Calculated properties

* Zr3Fe2Ir(110) surface (No. 123), 6.8 Å thick: DFT (r2SCAN) DOS near E_F (about ±0.2 eV) 0.828 states/eV per atom, DOS spin polarization near E_F -39.58 %, maximum spin magnetic moment on a single atom 2.637 μ_B